{"compound": "TcAu2Tl5", "space_group": "P4/nmm", "method": "r²SCAN", "mass per unit volume [g/cm^3]": 12.51, "energy relative to the most stable decomposition products [meV per atom]": 254, "cohesive energy (E_coh) [eV per atom]": 2.73, "density of states at the Fermi level [per eV per atom]": 0.53}
{"compound": "Sn2VO6", "space_group": "Pnma", "method": "r2SCAN+U+rVV10", "formation energy [eV per atom]": -2.12}
{"compound": "F7IrTe", "space_group": "P21/c, monoclinic", "method": "r2SCAN+rVV10", "magnetization M [Bohr magnetons per atom]": 0.00}
{"compound": "Co8NiPd", "space_group": "P4/m, tetragonal", "method": "r²SCAN", "formation energy [eV per atom]": 0.04}
{"compound": "PrZn3", "space_group": "Pnma, orthorhombic", "method": "r²SCAN", "formation energy [eV per atom]": -0.36}
{"compound": "Au2Cs2Sn", "space_group": "I41/amd, tetragonal", "method": "r²SCAN", "magnetization M [Bohr magnetons per atom]": 0.00}
{"compound": "InSi6", "space_group": "P-3m1, trigonal", "method": "r²SCAN", "mass per unit volume [g/cm^3]": 3.16, "energy relative to the most stable decomposition products [meV per atom]": 7, "cohesive energy (E_coh) [eV per atom]": 4.34, "density of states at the Fermi level [per eV per atom]": 0.06}
{"compound": "Ca2NiRh5B2", "space_group": "P4/mbm", "method": "GGA-PBEsol", "mass per unit volume [g/cm^3]": 8.42, "energy relative to the most stable decomposition products [meV per atom]": 88, "density of states at the Fermi level [per eV per atom]": 0.79}
{"compound": "AuSi", "space_group": "Cmcm", "method": "the learned potential PET-MAD, at its own relaxed structure and not DFT's", "volume V after geometry optimisation with a machine-learned force field [Å^3/atom]": 18.21, "E_f (MLIP energies, MLIP-relaxed geometries) [eV per atom]": 0.226, "ΔE_MLIP vs. competing phases (all phases MLIP-relaxed) [meV per atom]": 228}
{"compound": "CoCuFe2(100) surface", "space_group": "P4/mmm, tetragonal", "method": "r²SCAN", "γ_surf [J/m^2]": 2.64}
{"compound": "IrNaSi", "space_group": "P4/nmm, tetragonal", "method": "r2SCAN+rVV10", "formation energy [eV per atom]": -0.52}
{"compound": "Ga2Mg3O4", "space_group": "P21/m, monoclinic", "method": "r²SCAN", "V/N [Å^3/atom]": 11.1}